DFT-PBE predicts that substitutional molybdenum on the vanadium site (Mo$_{\mathrm{V}}$) in Na$_3$VO$_4$ (sodium orthovanadate) (space group I$\bar{4}$2m) (1 in 4) (remark: doubtful: it includes the strain energy of another functional's geometry) has an energy of substitution of 2.6 eV.
AM05 predicts that substitutional aluminum on the silicon site (Al$_{\mathrm{Si}}$) in Ni$_4$GeSi (space group Pmn2$_1$) (1 in 4) (remark: doubtful: it includes the strain energy of another functional's geometry) has an energy of substitution of 0.2 eV.
DFT-r2SCAN predicts that substitutional antimony on the silicon site (Sb$_{\mathrm{Si}}$) in YRu$_2$Si$_2$ (space group I4/mmm) (1 in 10) has an energy of substitution of 1.2 eV.
r²SCAN+D3(BJ) predicts that substitutional tin on the gallium site (Sn$_{\mathrm{Ga}}$) in InGaSeTe (space group P$\bar{6}$m2) (under -0.5% of biaxial strain in the (0001) plane (on the ordered crystal's own axes), 1 in 8) (remark: doubtful: it includes the strain energy of another functional's geometry) has an energy of substitution of 1.2 eV.
SevenNet-l3i5 (machine-learned potential) gives substitutional aluminum on the zinc site (Al$_{\mathrm{Zn}}$) (site 2 of 6) in Zn$_6$S$_5$Se (space group P3m1) (1 in 18) an energy of substitution of -0.4 eV.
DFT-PBE predicts that substitutional magnesium on the indium site (Mg$_{\mathrm{In}}$) (site 5 of 6) in In$_6$Al$_2$N$_7$As (space group Cm) (1 in 12) has an energy of substitution of -1.5 eV.
DFT-PBEsol gives substitutional silver on the nickel site (Ag$_{\mathrm{Ni}}$) in NiTi$_2$ (space group Fm$\bar{3}$m) (1 in 8) an energy of substitution of 1.7 eV.
DFT-PBE predicts that substitutional lead on the barium site (Pb$_{\mathrm{Ba}}$) (site 1 of 2) in Ba$_3$HfTi$_2$O$_9$ (space group Pmm2) (1 in 6) (remark: doubtful) has an energy of substitution of 4.0 eV.
DFT-PBEsol gives substitutional tellurium on the bromine site (Te$_{\mathrm{Br}}$) in CsCl-type cesium bromide (1 in 16) an energy of substitution of 3.4 eV.
SevenNet-0 (machine-learned potential) predicts that substitutional gold on the copper site (Au$_{\mathrm{Cu}}$) in Zr$_5$CuPb$_3$ (space group P6$_3$/mcm) (1 in 4) has an energy of substitution of -0.6 eV.
r²SCAN+rVV10 predicts that substitutional cobalt on the nickel site (Co$_{\mathrm{Ni}}$) (9-fold site) in Ni$_2$Al$_5$ (space group P6$_3$/mmc) (1 in 8) (remark: doubtful: it includes the strain energy of another functional's geometry) has an energy of substitution of 0.1 eV.
MACE-MPA-0 (machine-learned potential) gives Cd substituting for Na (site 2 of 2) in Na2BiSbO6 (space group R3) (1 in 8) an energy of substitution of 0.8 eV.
vdW-DF2 predicts that substitutional hydrogen on the fluorine site (H$_{\mathrm{F}}$) in B1 lithium fluoride (1 in 27) has an energy of substitution of 5.6 eV.
PET-MAD-S 1.6 (machine-learned potential) predicts that substitutional tin on the arsenic site (Sn$_{\mathrm{As}}$) (next to 1 Al and 3 Ga) in Ga$_2$AlAs$_3$ (space group Imm2) (under +0.75% of biaxial strain in the (001) plane, 1 in 15) has an energy of substitution of 1.9 eV.
SevenNet-0 (machine-learned potential) predicts that S substituting for C in HfC (space group I4/mmm) (under +1% of biaxial strain in the (001) plane, 1 in 16) has an energy of substitution of -1.1 eV.
MACE-MPA-0 (machine-learned potential) predicts that Na substituting for Hf in HfZrTi2N4 (space group P2/m) (1 in 4) has an energy of substitution of 2.3 eV.
WC predicts that substitutional titanium on the aluminum site (Ti$_{\mathrm{Al}}$) in BaAlSiH (space group P3m1) (under +0.5% of biaxial strain in the (0001) plane (on the ordered crystal's own axes), 1 in 9) (remark: doubtful: it includes the strain energy of another functional's geometry) has an energy of substitution of 1.2 eV.
PBE+D3 predicts that substitutional silicon on the aluminum site (Si$_{\mathrm{Al}}$) (4-fold site) in Al$_2$CS (space group P3m1) (1 in 18) (remark: doubtful: it includes the strain energy of another functional's geometry) has an energy of substitution of 2.4 eV.
DFT-PBE gives Sn substituting for Si (site 3 of 6) in Si6CGe5 (space group Cm) (1 in 18) (remark: doubtful: it includes the strain energy of another functional's geometry) an energy of substitution of 0.6 eV.
PET-OMat-S (machine-learned potential) gives substitutional silicon on the antimony site (Si$_{\mathrm{Sb}}$) (next to 1 Cu and 3 Mg) in SrMgCuSb$_2$ (space group P3m1) (1 in 12) an energy of substitution of 1.3 eV.
DFT-PBEsol gives Bi substituting for Si (next to 2 Si, 4 Ti and 3 Zr) in ZrTiSi2 (space group Pmn21) (1 in 16) (remark: doubtful: it includes the strain energy of another functional's geometry) an energy of substitution of 2.9 eV.
PW91 predicts that substitutional niobium on the tin site (Nb$_{\mathrm{Sn}}$) in Cu$_2$ZnSnS$_4$ (CZTS) (space group I$\bar{4}$) (1 in 4) (remark: doubtful: it includes the strain energy of another functional's geometry) has an energy of substitution of -0.6 eV.
MS2 gives substitutional copper (Cu$_{\mathrm{Au}}$) in face-centered cubic gold (1 in 27) (remark: doubtful: it includes the strain energy of another functional's geometry) an energy of substitution of 0.0 eV.
MACE-MPA-0 (machine-learned potential) gives substitutional carbon on the nitrogen site (C$_{\mathrm{N}}$) (next to 2 Al and 2 Ga) in GaAl$_2$N$_3$ (space group P2) (1 in 12) an energy of substitution of 3.2 eV.
MS2 predicts that F substituting for O (next to 4 Sn) in SnGeO2 (space group P4/nmm) (1 in 16) (remark: doubtful: it includes the strain energy of another functional's geometry) has an energy of substitution of 0.6 eV.
PBE+D3(BJ) predicts that N substituting for S (site 1 of 3) in TiSnS3Se (space group P3m1) (under +1.6% of biaxial strain in the (0001) plane, 1 in 12) has an energy of substitution of 2.8 eV.
rev-vdW-DF2 predicts that substitutional arsenic on the tellurium site (As$_{\mathrm{Te}}$) in MoSeTe (space group P$\bar{6}$m2) (1 in 8) has an energy of substitution of 0.6 eV.
PET-OMat-S (machine-learned potential) predicts that substitutional vanadium on the titanium site in Ti$_2$HfCN$_2$ (space group P$\bar{3}$m1) (1 in 8) has an energy of substitution of 1.2 eV.
DFT-PBE gives substitutional lead on the aluminum site (Pb$_{\mathrm{Al}}$) in W$_2$AlGaB$_2$ (space group C2) (1 in 5) an energy of substitution of 3.9 eV.
DFT-PBEsol predicts that substitutional molybdenum on the titanium site (Mo$_{\mathrm{Ti}}$) in ZrTi$_2$N$_3$ (space group P$\bar{3}$m1) (1 in 8) (remark: doubtful: it includes the strain energy of another functional's geometry) has an energy of substitution of 3.0 eV.
PBE+D3(BJ) gives substitutional silver on the copper site (Ag$_{\mathrm{Cu}}$) in Cu$_2$ClBr (space group P4$_2$cm) (1 in 16) an energy of substitution of -0.1 eV.
DFT-PBEsol gives substitutional iodine on the sulfur site (I$_{\mathrm{S}}$) in WMo$_3$S$_2$Te$_6$ (space group P$\bar{6}$m2) (1 in 6) (remark: doubtful: it includes the strain energy of another functional's geometry) an energy of substitution of 1.0 eV.